Relaxed structures from a DFT study of Au on Si's site next to B on Si's site in Si (Fd-3m)

They can include metastable forms and reference structures, such as a clean host or a free molecule. Learned potentials proposed many of the starting structures, and made any amorphous part.

A periodic cell (AuBSi254, charge +1, net moment 1 μB), relaxed in DD-r2SCAN (8.5% exact exchange):
256
Lattice="-10.8755 10.8755 10.8755 10.8755 -10.8755 10.8755 10.8755 10.8755 -10.8755" pbc="T T T"
Si 9.516 9.517 -9.512
Si 10.873 8.155 -8.154
Si 8.156 10.877 -8.154
Si 6.797 9.516 -6.796
Si 10.875 5.438 -5.436
Si 8.156 8.156 -5.436
Si 5.445 10.876 -5.431
Si 9.514 4.079 -4.078
Si 14.955 4.088 -4.069
Si 6.797 6.795 -4.078
Si 12.235 6.798 -4.077
Si 4.085 9.516 -4.073
Si 9.517 9.517 -4.077
Si 6.806 12.236 -4.069
Si 10.872 2.73 -2.711
Si 16.316 2.723 -2.719
Si 8.157 5.439 -2.717
Si 13.598 5.459 -2.701
Si 5.448 8.154 -2.711
Si 10.881 8.163 -2.719
Si 2.72 10.873 -2.718
Si 8.178 10.88 -2.701
Si 5.441 13.597 -2.719
Si 2.723 16.315 -2.721
Si 4.082 1.364 -1.359
Si 6.797 4.078 -1.364
Si 4.079 6.788 -1.369
Si 9.523 6.805 -1.358
Si 1.359 9.515 -1.36
Si 4.078 12.237 -1.362
Si 12.241 4.094 -1.347
Si 6.812 9.523 -1.347
Si 0 0.001 0.005
Si 5.437 0.001 -0.001
Si 16.315 0.002 -0.002
Si 2.719 2.719 -0.001
Si 8.156 2.722 -0.003
Si 13.595 2.72 0
Si 5.44 5.438 -0.003
Si 10.872 5.459 0.017
Si 2.719 8.15 -0.007
Si 8.177 8.154 0.017
Si 0 10.873 0.001
Si 5.438 10.876 0
Si 2.721 13.597 -0.002
Si 0 16.311 0.007
Si 4.083 -1.36 1.362
Si 1.358 1.364 1.362
Si 6.8 1.362 1.359
Si 12.233 1.357 1.355
Si 17.675 1.36 1.357
Si 4.08 4.081 1.359
Si 9.521 4.082 1.363
Si 14.957 4.078 1.356
Si 1.359 6.792 1.352
Si 6.8 6.803 1.363
Si 12.265 6.834 1.381
Si -1.362 9.516 1.36
Si 4.075 9.515 1.355
Si 9.552 9.547 1.381
Si 1.357 12.237 1.358
Si 6.796 12.239 1.356
Si -1.361 14.951 1.363
Si 4.078 14.957 1.357
Si 1.36 17.673 1.363
Si 16.312 -2.718 2.722
Si 2.719 0.001 2.719
Si 8.155 -0.002 2.717
Si 13.595 0 2.718
Si -0.007 2.727 2.719
Si 5.439 2.721 2.717
Si 10.876 2.714 2.718
Si 16.313 2.72 2.718
Si 2.716 5.437 2.717
Si 8.158 5.439 2.714
Si 13.593 5.432 2.72
Si -0.002 8.155 2.715
Si 5.432 8.157 2.718
Si 2.718 10.877 2.718
Si 8.15 10.874 2.72
Si 0 13.594 2.722
Si 5.438 13.595 2.718
Si 2.72 16.313 2.721
Si 10.875 8.156 2.767
Si 9.516 -4.079 4.078
Si 1.359 -1.36 4.08
Si 6.797 -1.361 4.079
Si 12.234 -1.361 4.079
Si -1.365 1.367 4.078
Si 4.079 1.361 4.081
Si 9.515 1.356 4.078
Si 14.958 1.357 4.08
Si 1.358 4.079 4.079
Si 6.799 4.08 4.085
Si 12.235 4.072 4.078
Si -1.361 6.798 4.078
Si 4.074 6.797 4.078
Si 9.515 6.797 4.11
Si 1.358 9.516 4.079
Si 6.79 9.516 4.078
Si -1.362 12.235 4.078
Si 4.075 12.24 4.08
Si 1.359 14.955 4.08
Si -1.365 17.668 4.08
Si 2.722 -2.721 5.439
Si 8.156 -2.72 5.438
Si 13.598 -2.72 5.44
Si -0.002 0.004 5.439
Si 5.436 -0.002 5.438
Si 10.873 -0.002 5.44
Si -2.727 2.73 5.441
Si 2.716 2.718 5.438
Si 8.154 2.712 5.437
Si 13.595 2.714 5.437
Si -0.002 5.438 5.438
Si 5.43 5.436 5.437
Si 10.868 5.415 5.445
Si 8.133 8.15 5.444
Si -2.718 8.163 5.432
Si 2.716 8.155 5.44
Si 13.547 8.157 5.437
Si 10.875 10.829 5.437
Si -0.002 10.88 5.44
Si 5.432 10.877 5.437
Si -2.725 13.594 5.435
Si 2.719 13.602 5.445
Si 6.797 -4.078 6.8
Si 12.235 -4.079 6.797
Si 4.077 -1.359 6.8
Si 9.511 -1.361 6.802
Si 1.359 1.359 6.8
Si 6.794 1.356 6.799
Si 12.235 1.356 6.797
Si -1.36 4.079 6.8
Si 4.074 4.076 6.799
Si 9.507 4.065 6.806
Si 14.95 4.082 6.792
Si -4.08 6.805 6.79
Si 1.358 6.792 6.802
Si 6.784 6.788 6.806
Si 12.203 6.798 6.796
Si -1.361 9.517 6.796
Si 4.074 9.517 6.797
Si 9.517 9.485 6.796
Si -4.107 12.231 6.766
Si 1.359 12.242 6.803
Si 6.801 12.231 6.792
Si 13.598 -5.455 8.135
Si -5.455 8.154 8.135
Si -2.737 10.88 8.135
Si -5.44 13.592 8.146
Si 8.157 -5.439 8.156
Si 5.437 -2.716 8.162
Si 10.875 -2.72 8.157
Si 2.721 0.003 8.161
Si 8.148 0 8.165
Si 0.003 2.718 8.162
Si 5.438 2.72 8.154
Si 10.876 2.712 8.159
Si -2.721 5.439 8.156
Si 2.718 5.43 8.165
Si 8.153 5.435 8.16
Si -0.002 8.156 8.157
Si 5.43 8.157 8.159
Si 10.869 8.15 8.179
Si -8.158 10.874 8.163
Si 2.716 10.877 8.157
Si 8.158 10.88 8.155
Si 6.797 -6.793 9.516
Si 12.241 -6.809 9.5
Si 9.513 -4.078 9.516
Si 4.074 -4.047 9.545
Si 1.361 -1.357 9.521
Si 6.783 -1.357 9.53
Si -1.329 1.355 9.545
Si 4.082 1.364 9.519
Si 9.515 1.356 9.519
Si -4.074 4.078 9.516
Si 1.361 4.065 9.53
Si 6.794 4.076 9.519
Si 12.228 4.081 9.514
Si -6.801 6.803 9.512
Si -1.36 6.795 9.516
Si 4.074 6.796 9.519
Si 9.507 6.789 9.529
Si -9.517 9.516 9.523
Si -4.091 9.523 9.5
Si 1.358 9.516 9.516
Si 6.799 9.51 9.514
Si -1.369 12.236 9.507
Si 4.08 12.235 9.513
Si 8.156 -8.153 10.873
Si 5.435 -5.427 10.878
Si 10.872 -5.445 10.865
Si 2.737 -2.651 10.919
Si 8.151 -2.716 10.876
Si 0.067 0.019 10.919
Si 5.419 0.006 10.894
Si -2.708 2.717 10.878
Si 2.724 2.701 10.894
Si 8.159 2.72 10.875
Si -5.435 5.438 10.873
Si 0.002 5.433 10.876
Si 5.438 5.441 10.875
Si -8.156 8.158 10.881
Si -2.727 8.154 10.865
Si 2.716 8.157 10.877
Si 8.154 8.157 10.882
Si -0.007 10.876 10.868
Si 9.506 -6.788 12.234
Si 6.768 -4.047 12.239
Si 6.795 1.364 12.231
Si -1.329 4.05 12.239
Si 4.082 4.076 12.231
Si -4.069 6.788 12.234
Si 1.359 6.795 12.236
Si 6.794 6.796 12.239
Si -1.365 9.516 12.228
Si 4.08 9.514 12.233
Si 3.966 -1.203 12.348
Si 1.515 1.248 12.348
B 2.868 0.15 13.447
Si 8.139 -5.416 13.59
Si 5.395 -2.651 13.576
Si 8.153 0.003 13.592
Si 0.067 2.677 13.575
Si 5.42 2.701 13.589
Si -2.698 5.421 13.59
Si 2.721 5.434 13.592
Si 8.148 5.43 13.595
Si -5.431 8.15 13.594
Si -0.003 8.155 13.591
Au 1.588 -1.13 14.724
Si 3.967 1.249 14.798
Si 6.785 -6.782 14.948
Si 4.057 -4.042 14.923
Si -1.324 1.339 14.923
Si -4.063 4.066 14.948
Si 6.792 -1.357 14.952
Si 1.361 4.074 14.952
Si 6.783 4.065 14.952
Si -6.79 6.792 14.954
Si 4.077 6.795 14.954
Si 5.395 0.019 16.246
Si 2.738 2.677 16.246
Si 5.421 -5.417 16.317
Si -2.698 2.702 16.316
Si -5.427 5.43 16.317
Si 0.005 5.439 16.307
Si 5.437 5.433 16.311
Si 4.057 -1.328 17.636
Si 1.39 1.339 17.636
Si 4.074 4.05 17.642
Si -1.352 4.078 17.665
Si -0.003 2.702 19.011
Si -1.354 1.356 20.388

A periodic cell (AuBSi254), relaxed in DD-r2SCAN (8.5% exact exchange):
256
Lattice="-10.8755 10.8755 10.8755 10.8755 -10.8755 10.8755 10.8755 10.8755 -10.8755" pbc="T T T"
Si 10.852 8.148 -8.148
Si 9.496 6.793 -6.792
Si 6.788 9.514 -6.79
Si 12.211 9.522 -6.809
Si 9.498 12.236 -6.789
Si 5.434 5.401 -5.401
Si 10.872 5.442 -5.441
Si 8.144 8.151 -5.429
Si 5.435 10.878 -5.428
Si 10.861 10.875 -5.44
Si 8.147 13.602 -5.428
Si 9.521 4.078 -4.078
Si 14.957 4.116 -4.115
Si 6.791 6.788 -4.067
Si 12.236 6.802 -4.088
Si 4.079 9.514 -4.068
Si 9.507 9.516 -4.076
Si 6.79 12.242 -4.068
Si 4.077 4.023 -4.023
Si 4.074 14.987 -4.045
Si 10.912 2.735 -2.735
Si 16.31 2.742 -2.742
Si 2.714 5.418 -2.704
Si 8.155 5.427 -2.715
Si 13.603 5.453 -2.73
Si 5.434 8.151 -2.709
Si 10.873 8.157 -2.723
Si 2.718 10.877 -2.713
Si 8.151 10.878 -2.714
Si 5.435 13.607 -2.709
Si 2.726 16.365 -2.677
Si 5.433 2.628 -2.627
Si 9.575 1.375 -1.374
Si 14.96 1.372 -1.371
Si 20.368 1.358 -1.358
Si 6.8 4.06 -1.351
Si 12.256 4.091 -1.364
Si 4.074 6.787 -1.354
Si 9.517 6.794 -1.36
Si 6.795 9.515 -1.355
Si 4.075 12.242 -1.354
Si 1.357 14.97 -1.356
Si 4.022 1.258 -1.258
Si 1.348 20.366 -1.308
Si 10.903 0 0
Si 16.311 0.003 -0.003
Si 21.724 0 0
Si 2.684 2.687 0.029
Si 8.21 2.725 -0.024
Si 13.607 2.726 0
Si 19.017 2.726 -0.001
Si 5.435 5.423 0.001
Si 10.892 5.446 -0.005
Si 2.71 8.152 -0.003
Si 8.157 8.153 0.001
Si 5.436 10.878 0.001
Si 2.715 13.606 0.002
Au 5.275 -0.263 0.263
Si 6.894 1.293 1.26
Si 4.078 4.049 1.349
B 3.813 -1.406 1.406
Si 9.558 -1.367 1.367
Si 14.958 -1.365 1.365
Si 20.374 -1.364 1.364
Si 1.348 1.308 1.385
Si 12.255 1.362 1.362
Si 17.664 1.367 1.367
Si -1.364 4.069 1.365
Si 9.544 4.085 1.362
Si 14.958 4.089 1.364
Si 1.357 6.787 1.359
Si 6.796 6.788 1.355
Si 12.243 6.806 1.363
Si -1.36 9.515 1.36
Si 4.076 9.513 1.354
Si 9.516 9.516 1.361
Si 1.356 12.239 1.357
Si 6.797 12.242 1.357
Si 4.073 14.974 1.355
Si 1.336 17.685 1.354
Si 5.282 -2.507 2.507
Si 2.756 -0.156 2.608
Si 5.439 2.621 2.635
Si 10.901 -2.728 2.728
Si 16.31 -2.733 2.733
Si 8.189 -0.014 2.714
Si 13.606 0.002 2.729
Si 19.019 0 2.723
Si -0.006 2.698 2.723
Si 10.894 2.721 2.721
Si 16.312 2.735 2.735
Si -2.721 5.439 2.726
Si 2.719 5.418 2.711
Si 8.156 5.423 2.71
Si 13.6 5.447 2.727
Si -0.001 8.153 2.72
Si 5.437 8.15 2.713
Si 10.874 8.155 2.723
Si -2.718 10.875 2.723
Si 2.721 10.878 2.711
Si 8.154 10.877 2.717
Si -0.003 13.599 2.719
Si 5.435 13.609 2.708
Si 2.704 16.335 2.706
Si 4.068 -3.993 3.993
Si 6.739 -1.352 4
Si 4.052 1.281 3.997
Si 6.795 4.021 4.026
Si 9.509 -4.07 4.071
Si 14.955 -4.102 4.102
Si 12.25 -1.363 4.088
Si 9.536 1.362 4.077
Si 14.956 1.372 4.094
Si -4.084 4.103 4.104
Si 1.354 4.065 4.072
Si 12.244 4.086 4.087
Si -1.363 6.798 4.086
Si 4.079 6.782 4.066
Si 9.513 6.789 4.077
Si -4.079 9.52 4.088
Si 1.367 9.513 4.07
Si 6.797 9.513 4.075
Si -1.359 12.236 4.082
Si 4.082 12.241 4.065
Si -4.085 14.943 4.088
Si 1.36 14.963 4.073
Si 5.426 -5.378 5.379
Si 10.867 -5.436 5.436
Si 2.704 -2.706 5.416
Si 8.12 -2.7 5.387
Si 5.431 0.003 5.41
Si 10.886 -0.003 5.44
Si 2.725 2.677 5.387
Si 8.157 2.707 5.426
Si 0.001 5.433 5.436
Si 5.436 5.398 5.4
Si 10.877 5.44 5.443
Si 2.725 8.149 5.429
Si 8.155 8.15 5.437
Si 0.016 10.88 5.43
Si 5.436 10.878 5.427
Si 10.864 10.872 5.444
Si -2.721 13.591 5.448
Si 2.728 13.605 5.423
Si 13.6 -2.729 5.451
Si 13.601 2.738 5.458
Si -5.439 5.475 5.478
Si -2.719 8.166 5.453
Si -5.44 10.875 5.453
Si 9.505 -6.793 6.793
Si 6.79 -4.062 6.773
Si 12.232 -4.089 6.802
Si 4.073 -1.355 6.777
Si 9.496 -1.361 6.771
Si 1.357 1.356 6.781
Si 6.792 1.351 6.782
Si 12.238 1.365 6.803
Si 4.074 4.046 6.764
Si -1.364 4.085 6.801
Si 9.512 4.075 6.79
Si 1.368 6.789 6.79
Si 6.791 6.771 6.773
Si 12.23 6.804 6.811
Si -6.797 9.527 6.827
Si -1.332 9.514 6.791
Si 4.083 9.512 6.787
Si 9.511 9.51 6.807
Si -4.076 12.227 6.815
Si 1.381 12.24 6.785
Si 6.79 12.243 6.786
Si -4.08 6.85 6.855
Si 8.145 -5.427 8.143
Si 5.435 -2.707 8.143
Si 10.862 -2.72 8.144
Si 2.715 -0.001 8.146
Si 8.156 0.001 8.147
Si 0.002 2.719 8.15
Si 5.435 2.709 8.145
Si 2.725 5.418 8.138
Si 8.147 5.428 8.15
Si 5.436 8.141 8.14
Si 2.731 10.876 8.15
Si 10.855 -8.16 8.16
Si 10.877 2.726 8.157
Si -2.718 5.45 8.168
Si 0.019 8.155 8.155
Si 10.87 8.153 8.178
Si -2.665 10.899 8.151
Si 8.142 10.877 8.15
Si -5.437 8.241 8.255
Si 6.79 -6.786 9.509
Si 12.219 -6.813 9.521
Si 4.082 -4.065 9.51
Si 9.509 -4.079 9.51
Si 1.356 -1.357 9.512
Si 6.797 -1.357 9.509
Si 12.225 -1.362 9.51
Si -1.361 1.364 9.515
Si 4.075 1.354 9.509
Si 9.515 1.361 9.511
Si -4.084 4.094 9.525
Si 1.363 4.073 9.511
Si 6.79 4.068 9.51
Si -1.34 6.798 9.514
Si 4.08 6.782 9.504
Si 9.498 6.789 9.515
Si 1.379 9.514 9.514
Si 6.789 9.509 9.508
Si -6.823 6.879 9.594
Si -3.981 9.616 9.583
Si 5.436 -5.427 10.874
Si 10.864 -5.444 10.879
Si 2.721 -2.711 10.873
Si 8.154 -2.717 10.874
Si -0.003 0.002 10.875
Si 5.436 -0.001 10.873
Si 10.873 0.001 10.874
Si -2.72 2.729 10.874
Si 2.718 2.714 10.875
Si 8.151 2.715 10.874
Si 0.01 5.436 10.879
Si 5.435 5.428 10.874
Si 10.861 5.44 10.877
Si -5.444 5.466 10.873
Si 2.73 8.147 10.873
Si -2.687 8.162 10.89
Si 8.143 8.153 10.876
Si -8.119 8.268 11.032
Si 6.797 -4.074 12.239
Si 4.076 -1.354 12.238
Si 1.349 1.366 12.238
Si 6.795 1.355 12.237
Si -1.379 4.105 12.237
Si 4.079 4.069 12.237
Si 9.507 4.076 12.236
Si 1.375 6.788 12.239
Si 6.788 6.79 12.237
Si -4.136 6.875 12.228
Si 5.437 -2.713 13.601
Si 2.71 0.003 13.599
Si -0.014 2.732 13.596
Si 5.434 2.71 13.601
Si 2.725 5.425 13.604
Si 8.144 5.43 13.6
Si -2.755 5.489 13.576
Si -4.085 4.103 14.938
Si 4.079 -4.065 14.969
Si 1.357 -1.359 14.964
Si -1.367 1.365 14.955
Si 4.074 1.354 14.964
Si 1.357 4.074 14.965
Si 2.719 -2.711 16.333
Si -2.731 2.733 16.302
Si 2.714 2.705 16.333
Si 1.343 1.355 17.689
Si 2.684 -0.029 19.065

A periodic cell (AuBSi254, charge +1, net moment 1 μB), relaxed in r2SCAN:
256
Lattice="-10.8885 10.8885 10.8885 10.8885 -10.8885 10.8885 10.8885 10.8885 -10.8885" pbc="T T T"
Si 9.527 9.528 -9.524
Si 10.886 8.164 -8.164
Si 8.165 10.89 -8.164
Si 6.806 9.527 -6.804
Si 10.888 5.444 -5.443
Si 8.166 8.166 -5.443
Si 5.452 10.889 -5.438
Si 9.525 4.084 -4.083
Si 14.972 4.093 -4.074
Si 6.805 6.803 -4.083
Si 12.25 6.806 -4.082
Si 4.09 9.528 -4.078
Si 9.528 9.528 -4.082
Si 6.815 12.251 -4.074
Si 10.885 2.733 -2.715
Si 16.335 2.726 -2.722
Si 8.167 5.445 -2.721
Si 13.614 5.466 -2.704
Si 5.454 8.163 -2.715
Si 10.894 8.172 -2.722
Si 2.723 10.886 -2.721
Si 8.188 10.893 -2.704
Si 5.448 13.613 -2.722
Si 2.726 16.334 -2.724
Si 4.086 1.365 -1.361
Si 6.804 4.083 -1.365
Si 4.084 6.796 -1.371
Si 9.534 6.813 -1.36
Si 1.36 9.526 -1.361
Si 4.083 12.252 -1.364
Si 12.255 4.098 -1.35
Si 6.82 9.534 -1.349
Si 0.001 0.001 0.005
Si 5.444 0.001 -0.001
Si 16.334 0.002 -0.002
Si 2.722 2.722 -0.001
Si 8.166 2.724 -0.004
Si 13.611 2.723 0
Si 5.446 5.444 -0.004
Si 10.885 5.464 0.016
Si 2.722 8.16 -0.007
Si 8.186 8.163 0.016
Si 0 10.886 0.001
Si 5.445 10.889 0
Si 2.724 13.613 -0.002
Si 0 16.331 0.006
Si 4.088 -1.362 1.364
Si 1.359 1.366 1.364
Si 6.808 1.363 1.361
Si 12.248 1.358 1.356
Si 17.696 1.361 1.359
Si 4.085 4.086 1.361
Si 9.532 4.087 1.365
Si 14.975 4.083 1.358
Si 1.361 6.8 1.354
Si 6.809 6.811 1.365
Si 12.277 6.841 1.382
Si -1.364 9.528 1.362
Si 4.08 9.526 1.356
Si 9.563 9.555 1.382
Si 1.358 12.251 1.36
Si 6.805 12.253 1.358
Si -1.363 14.969 1.365
Si 4.083 14.975 1.359
Si 1.361 17.694 1.364
Si 16.332 -2.722 2.725
Si 2.723 0.001 2.722
Si 8.165 -0.002 2.721
Si 13.611 0 2.721
Si -0.007 2.73 2.722
Si 5.445 2.724 2.72
Si 10.889 2.717 2.721
Si 16.332 2.723 2.721
Si 2.719 5.444 2.721
Si 8.167 5.445 2.718
Si 13.609 5.439 2.724
Si -0.002 8.165 2.718
Si 5.439 8.167 2.721
Si 2.722 10.89 2.721
Si 8.161 10.887 2.724
Si 0 13.61 2.725
Si 5.445 13.611 2.721
Si 2.723 16.332 2.725
Si 10.891 8.169 2.77
Si 9.528 -4.084 4.083
Si 1.36 -1.361 4.084
Si 6.805 -1.362 4.084
Si 12.249 -1.362 4.084
Si -1.366 1.368 4.083
Si 4.084 1.363 4.086
Si 9.527 1.358 4.082
Si 14.976 1.358 4.084
Si 1.359 4.084 4.084
Si 6.807 4.085 4.09
Si 12.249 4.077 4.083
Si -1.362 6.806 4.083
Si 4.079 6.805 4.082
Si 9.528 6.806 4.111
Si 1.36 9.527 4.084
Si 6.799 9.528 4.083
Si -1.364 12.249 4.083
Si 4.08 12.255 4.084
Si 1.36 14.972 4.085
Si -1.366 17.689 4.085
Si 2.726 -2.724 5.446
Si 8.166 -2.723 5.445
Si 13.614 -2.724 5.446
Si -0.002 0.004 5.446
Si 5.443 -0.002 5.444
Si 10.886 -0.002 5.447
Si -2.729 2.732 5.448
Si 2.719 2.721 5.444
Si 8.164 2.716 5.444
Si 13.611 2.717 5.443
Si -0.001 5.444 5.445
Si 5.437 5.442 5.444
Si -2.722 8.172 5.438
Si 2.72 8.164 5.447
Si 13.564 8.17 5.44
Si 10.892 10.842 5.44
Si -0.002 10.892 5.446
Si 5.439 10.89 5.443
Si -2.728 13.61 5.441
Si 10.882 5.424 5.45
Si 8.145 8.16 5.45
Si 2.722 13.618 5.451
Si 6.805 -4.083 6.808
Si 12.25 -4.084 6.805
Si 4.082 -1.36 6.808
Si 9.522 -1.362 6.81
Si 1.361 1.36 6.808
Si 6.802 1.358 6.807
Si 12.25 1.358 6.805
Si -1.361 4.084 6.808
Si 4.079 4.081 6.807
Si 9.519 4.071 6.813
Si 14.968 4.087 6.8
Si -4.084 6.813 6.798
Si 1.359 6.8 6.81
Si 6.793 6.797 6.813
Si 12.222 6.808 6.803
Si -1.362 9.528 6.805
Si 4.079 9.528 6.805
Si 9.53 9.5 6.802
Si -4.113 12.245 6.774
Si 6.809 12.246 6.8
Si 1.361 12.257 6.81
Si 13.614 -5.461 8.145
Si -5.46 8.164 8.146
Si -2.74 10.893 8.145
Si 8.167 -5.445 8.166
Si 5.443 -2.719 8.172
Si 10.888 -2.723 8.167
Si 2.724 0.003 8.171
Si 8.158 0 8.175
Si 0.003 2.721 8.172
Si 5.445 2.723 8.164
Si 10.888 2.716 8.168
Si -2.724 5.445 8.166
Si 2.721 5.436 8.175
Si 8.163 5.441 8.169
Si -0.001 8.166 8.167
Si 5.437 8.167 8.168
Si 10.882 8.161 8.187
Si -8.168 10.887 8.171
Si 2.719 10.89 8.167
Si 8.168 10.893 8.164
Si -5.447 13.608 8.155
Si 6.804 -6.801 9.528
Si 12.256 -6.817 9.513
Si 9.525 -4.083 9.527
Si 1.363 -1.359 9.533
Si 6.791 -1.359 9.542
Si 4.087 1.365 9.531
Si 9.526 1.358 9.53
Si -4.079 4.083 9.528
Si 1.363 4.069 9.542
Si 6.802 4.081 9.53
Si 12.243 4.086 9.525
Si -6.809 6.811 9.523
Si -1.361 6.803 9.527
Si 4.079 6.804 9.53
Si 9.519 6.797 9.539
Si -9.528 9.528 9.533
Si -4.095 9.534 9.513
Si 1.359 9.527 9.527
Si 6.807 9.521 9.525
Si 4.085 12.25 9.525
Si -1.371 12.251 9.518
Si 4.078 -4.051 9.557
Si -1.33 1.357 9.557
Si 8.166 -8.163 10.886
Si 10.885 -5.451 10.878
Si 5.441 -5.433 10.891
Si 2.74 -2.655 10.933
Si 8.16 -2.719 10.889
Si 0.067 0.018 10.933
Si 5.425 0.005 10.908
Si -2.711 2.72 10.891
Si 2.727 2.703 10.908
Si 8.169 2.723 10.888
Si -5.441 5.444 10.886
Si 0.003 5.439 10.889
Si 5.445 5.447 10.888
Si -8.166 8.167 10.893
Si -2.729 8.163 10.878
Si 2.719 8.167 10.889
Si 8.164 8.167 10.895
Si -0.007 10.889 10.881
Si 9.518 -6.796 12.249
Si 6.802 1.366 12.246
Si 4.087 4.08 12.246
Si -4.074 6.796 12.249
Si -1.367 9.528 12.243
Si 4.084 9.525 12.248
Si 6.776 -4.051 12.254
Si -1.33 4.054 12.254
Si 1.361 6.803 12.25
Si 6.803 6.804 12.253
Si 3.968 -1.203 12.365
Si 1.519 1.247 12.365
B 2.866 0.145 13.469
Si 8.149 -5.423 13.607
Si 5.4 -2.655 13.592
Si 8.162 0.003 13.608
Si 0.067 2.679 13.592
Si 5.426 2.704 13.606
Si -2.701 5.427 13.607
Si 2.724 5.44 13.608
Si 8.158 5.437 13.611
Si -5.437 8.16 13.611
Si -0.002 8.165 13.607
Au 1.588 -1.134 14.743
Si 3.969 1.248 14.814
Si 4.063 -4.048 14.943
Si -1.326 1.341 14.943
Si 6.794 -6.791 14.965
Si 6.8 -1.359 14.97
Si -4.069 4.072 14.965
Si 1.363 4.079 14.97
Si 6.791 4.07 14.97
Si -6.799 6.8 14.971
Si 4.082 6.803 14.971
Si 5.428 -5.424 16.336
Si 5.4 0.019 16.266
Si -2.703 2.707 16.336
Si 2.74 2.679 16.266
Si -5.434 5.438 16.336
Si 0.005 5.445 16.327
Si 5.443 5.439 16.33
Si 4.062 -1.333 17.657
Si 1.389 1.341 17.658
Si -1.354 4.083 17.686
Si 4.079 4.054 17.662
Si -0.003 2.707 19.035
Si -1.356 1.358 20.412
